HSE06 on r2SCAN geometries gives an O atom (neighbours In at 2.07 Å (which has 5 O), In at 2.07 Å (6 O), In at 2.26 Å (6 O), In at 2.48 Å (6 O); 2.74 Å from the defect) at an O vacancy (charge +2; the missing O was bonded to 1 In and 2 Zn; nearest metals In at 2.2 Å, Zn at 2.3 Å, Zn at 2.5 Å, In at 3.2 Å and In at 3.7 Å) in amorphous oxide of In and Zn in the atomic ratio 5:1 (remark: such values missed their lab check; a learned potential made the glass) a ¹⁷O C_Q of 3.54 MHz and a quadrupolar asymmetry parameter η_Q of 0.63. r2SCAN gives an O atom (bonded to 1 In and 2 Ga; 3.43 Å from the defect) at interstitial H (charge -1; as a hydroxyl; nearest metals Ga at 2.5 Å, Ga at 2.6 Å, In at 2.8 Å, Ga at 2.8 Å and Ga at 3.6 Å) in In-Ga-Zn oxide (amorphous, 1:4:1 metal atomic ratio) (remark: such values missed their lab check; a learned potential made the glass; metals trap two of the electrons, and in HSE06 such forms are almost never as stable as charge +1) a ¹⁷O C_Q of 5.38 MHz and a quadrupolar asymmetry parameter η_Q of 0.19. LAK on r2SCAN geometries gives an O atom (bonded to 2 In and 2 Zn at 1.95 to 2.25 Å) in In-Ga-Zn oxide (amorphous, 2:1:3 metal atomic ratio) (defect-free, melt-quenched sample 4) (remark: such values missed their lab check; a learned potential made the glass) a ¹⁷O C_Q of 1.47 MHz. r2SCAN with semicore states gives an O atom (bonded to 2 Ga and 1 Zn at 1.81 to 1.94 Å) (the lower in coupling of 2 such) in amorphous oxide of Ga and Zn in the atomic ratio 5:1 (defect-free, melt-quenched sample 5) (remark: such values missed their lab check; a learned potential made the glass; the sign means little, as η is near 1) a ¹⁷O C_Q of 4.87 MHz. r2SCAN with semicore states gives an O atom (bonded to 1 In and 2 Ga at 1.82 to 2.14 Å) in amorphous oxide of In and Ga in the atomic ratio 1:2 (defect-free, melt-quenched sample 4) (remark: such values missed their lab check; a learned potential made the glass) a ¹⁷O C_Q of 5.80 MHz. r2SCAN gives an O atom (bonded to 3 In; 2.61 Å from the defect) at interstitial H (charge +1; as a hydroxyl; nearest metals In at 2.6 Å, In at 2.6 Å, In at 2.6 Å, In at 2.7 Å and In at 2.8 Å) in amorphous In2O3 (a-In2O3) (remark: such values missed their lab check; a learned potential made the glass) a ¹⁷O C_Q of 3.82 MHz and a quadrupolar asymmetry parameter η_Q of 0.15. r2SCAN with semicore states predicts that an O atom (bonded to 1 In and 3 Zn at 2.00 to 2.08 Å) in amorphous oxide of In and Zn in the atomic ratio 1:3 (defect-free, melt-quenched sample 7) (remark: such values missed their lab check; a learned potential made the glass; the sign means little, as η is near 1) has a ¹⁷O C_Q of -1.75 MHz. r2SCAN predicts that an O atom (bonded to 2 In and 2 Zn; 3.25 Å from the defect) at interstitial H (charge +1; as a hydroxyl; nearest metals Zn at 2.3 Å, In at 2.5 Å, In at 2.6 Å, In at 2.8 Å and In at 2.9 Å) in amorphous oxide of In and Zn in the atomic ratio 1:2 (remark: such values missed their lab check; a learned potential made the glass) has a ¹⁷O C_Q of 0.89 MHz and a quadrupolar asymmetry parameter η_Q of 0.51. LAK on r2SCAN geometries predicts that an O atom (bonded to 1 In and 2 Zn; to 2 In and 2 Zn without the defect; 3.22 Å from the defect) at interstitial H (charge -1; as a hydroxyl; nearest metals Zn at 2.4 Å, Zn at 2.5 Å, In at 2.7 Å, In at 2.8 Å and In at 3.0 Å) in amorphous In-Zn oxide (In:Zn = 2:1) (remark: such values missed their lab check; a learned potential made the glass; metals trap two of the electrons, and in HSE06 such forms are almost never as stable as charge +1; includes a lasting rearrangement of the glass; the sign means little, as η is near 1) has a ¹⁷O C_Q of 1.58 MHz. LAK on r2SCAN geometries gives an O atom (bonded to 1 Ga and 3 Zn; 3.06 Å from the defect) at an O vacancy (charge +2; the missing O was bonded to 1 In and 3 Zn; nearest metals Zn at 2.0 Å, Zn at 2.0 Å, In at 2.4 Å, Zn at 2.5 Å and Zn at 2.9 Å) in In-Ga-Zn oxide (amorphous, 1:3:6 metal atomic ratio) (remark: such values missed their lab check; a learned potential made the glass) a ¹⁷O C_Q of -2.26 MHz. HSE06 on r2SCAN geometries gives an O atom (bonded to 3 In; 2.83 Å from the defect) at an O vacancy (charge +2; the missing O was bonded to 2 In and 1 Ga; nearest metals In at 2.5 Å, Ga at 2.6 Å, In at 2.6 Å, In at 3.2 Å and In at 3.5 Å) in amorphous In-Ga-Zn oxide (In:Ga:Zn = 4:1:1) (remark: such values missed their lab check; a learned potential made the glass) a ¹⁷O C_Q of 5.08 MHz. HSE06 on r2SCAN geometries gives an O atom (bonded to 2 In and 1 Ga; to 2 In and 2 Ga without the defect; 1.77 Å from the defect) at an O vacancy (charge +2; the missing O was bonded to 1 In and 2 Ga; nearest metals In at 1.9 Å, Ga at 2.2 Å, Ga at 2.7 Å, Ga at 3.4 Å and Ga at 3.5 Å) in amorphous In-Ga-Zn oxide (In:Ga:Zn = 3:2:1) (remark: such values missed their lab check; a learned potential made the glass; includes a lasting rearrangement of the glass) a ¹⁷O C_Q of 4.40 MHz. LAK on r2SCAN geometries gives an O atom (bonded to 2 In and 1 Ga; 2.93 Å from the defect) at an O vacancy holding one H (charge +1; as H on metal; the missing O was bonded to 2 In and 1 Ga; nearest metals In at 1.8 Å, In at 2.2 Å, Ga at 2.8 Å, In at 3.2 Å and In at 3.6 Å) in In-Ga-Zn oxide (amorphous, 10:1:1 metal atomic ratio) (remark: such values missed their lab check; a learned potential made the glass) a ¹⁷O C_Q of 4.67 MHz. HSE06 on r2SCAN geometries gives an O atom (neighbours In at 2.09 Å (which has 6 O), In at 2.19 Å (6 O), In at 2.20 Å (6 O), In at 2.30 Å (5 O); 2.88 Å from the defect) at an O vacancy (charge +2; the missing O was bonded to 4 In; nearest metals In at 1.8 Å, In at 2.3 Å, In at 2.5 Å, In at 2.8 Å and Ga at 3.5 Å) in amorphous oxide of In and Ga in the atomic ratio 2:1 (remark: such values missed their lab check; a learned potential made the glass; includes a lasting rearrangement of the glass) a ¹⁷O C_Q of -2.55 MHz and a quadrupolar asymmetry parameter η_Q of 0.71. HSE06 on r2SCAN geometries gives an O atom (bonded to 1 In and 2 Ga; 2.82 Å from the defect) at an O vacancy with one H 3.4 Å away (charge -1; as H on metal; the missing O was bonded to 2 In, 1 Ga and 1 Zn; the metals nearest to the vacant site are In at 1.5 Å, In at 1.8 Å, In at 2.6 Å, In at 2.8 Å and Ga at 3.4 Å) in In-Ga-Zn oxide (amorphous, 2:3:1 metal atomic ratio) (remark: such values missed their lab check; a learned potential made the glass; metals trap two of the electrons, and in HSE06 such forms are almost never as stable as charge +1) a ¹⁷O C_Q of 5.03 MHz. HSE06 on r2SCAN geometries predicts that an O atom (bonded to 3 Ga and 1 Zn; 2.62 Å from the defect) at interstitial H (charge -1; as H on metal; nearest metals Ga at 1.6 Å, Ga at 2.5 Å, Ga at 2.9 Å, Ga at 3.0 Å and Ga at 3.2 Å) in amorphous oxide of Ga and Zn in the atomic ratio 2:1 (remark: such values missed their lab check; a learned potential made the glass; usually not the lowest form at this charge) has a ¹⁷O C_Q of 2.16 MHz. r2SCAN predicts that an O atom (neighbours Zn at 1.95 Å (which has 4 O), Zn at 1.97 Å (4 O), Zn at 1.97 Å (4 O), Zn at 2.13 Å (4 O); 2.77 Å from the defect) at interstitial H (charge -1; as H on metal; nearest metals Zn at 1.7 Å, Zn at 1.8 Å, Zn at 2.9 Å, Zn at 2.9 Å and In at 3.1 Å) in In-Ga-Zn oxide (amorphous, 5:1:6 metal atomic ratio) (remark: such values missed their lab check; a learned potential made the glass; usually not the lowest form at this charge; the sign means little, as η is near 1) has a ¹⁷O C_Q of -2.67 MHz and a quadrupolar asymmetry parameter η_Q of 0.91. HSE06 on r2SCAN geometries gives an O atom (bonded to 2 Ga and 2 Zn; 2.79 Å from the defect) at an O vacancy holding one H (charge -1; as H on metal; the missing O was bonded to 2 Ga and 1 Zn; nearest metals Zn at 1.8 Å, Ga at 1.9 Å, Ga at 2.1 Å, Zn at 2.7 Å and Ga at 3.4 Å) in amorphous oxide of Ga and Zn in the atomic ratio 1:2 (remark: such values missed their lab check; a learned potential made the glass; metals trap two of the electrons, and in HSE06 such forms are almost never as stable as charge +1) a ¹⁷O C_Q of 2.45 MHz. r2SCAN predicts that an O atom (bonded to 1 In, 1 Ga and 1 Zn; 2.92 Å from the defect) at an O vacancy holding one H (charge +1; as H on metal; the missing O was bonded to 2 Ga and 1 Zn; nearest metals Ga at 1.7 Å, Zn at 2.2 Å, Ga at 2.9 Å, Ga at 3.0 Å and Zn at 3.3 Å) in In-Ga-Zn oxide (amorphous, 1:2:1 metal atomic ratio) (remark: such values missed their lab check; a learned potential made the glass; includes a lasting rearrangement of the glass) has a ¹⁷O C_Q of 5.18 MHz and a quadrupolar asymmetry parameter η_Q of 0.47. LAK on r2SCAN geometries gives an O atom (bonded to 2 In and 1 Ga; to 1 In, 1 Ga and 1 Zn without the defect; 1.88 Å from the defect) at an O vacancy (charge +2; the missing O was bonded to 2 In and 1 Ga; nearest metals Ga at 2.0 Å, In at 2.2 Å, In at 2.5 Å, Ga at 3.3 Å and Zn at 3.6 Å) in amorphous In-Ga-Zn oxide (In:Ga:Zn = 2:1:2) (remark: such values missed their lab check; a learned potential made the glass; includes a lasting rearrangement of the glass) a ¹⁷O C_Q of 5.04 MHz. r2SCAN with semicore states predicts that an O atom (bonded to 3 In and 1 Ga at 2.08 to 2.26 Å) in amorphous oxide of In and Ga in the atomic ratio 1:1 (defect-free, melt-quenched sample 6) (remark: such values missed their lab check; a learned potential made the glass) has a ¹⁷O C_Q of -2.45 MHz. LAK on r2SCAN geometries predicts that an O atom (bonded to 2 In and 2 Zn at 1.91 to 2.18 Å) in In-Ga-Zn oxide (amorphous, 1:1:4 metal atomic ratio) (defect-free, melt-quenched sample 5) (remark: such values missed their lab check; a learned potential made the glass; the sign means little, as η is near 1) has a ¹⁷O C_Q of -2.16 MHz. HSE06 on r2SCAN geometries predicts that an O atom (bonded to 1 In and 3 Zn; 3.04 Å from the defect) at an O vacancy holding one H (charge +1; as H on metal; the missing O was bonded to 1 In and 2 Zn; nearest metals Zn at 1.9 Å, Zn at 2.0 Å, In at 2.1 Å, In at 3.3 Å and Ga at 3.4 Å) in In-Ga-Zn oxide (amorphous, 3:1:2 metal atomic ratio) (remark: such values missed their lab check; a learned potential made the glass) has a ¹⁷O C_Q of 2.99 MHz. LAK on r2SCAN geometries gives an O atom (bonded to 1 Ga and 3 Zn; 3.00 Å from the defect) at an O vacancy with one H 4.0 Å away (charge -1; as H on metal; the missing O was bonded to 2 Ga and 2 Zn; the metals nearest to the vacant site are Ga at 1.3 Å, Zn at 1.8 Å, Zn at 2.1 Å, Zn at 3.2 Å and Zn at 3.4 Å) in amorphous oxide of Ga and Zn in the atomic ratio 1:1 (remark: such values missed their lab check; a learned potential made the glass; metals trap two of the electrons) a ¹⁷O C_Q of 3.60 MHz.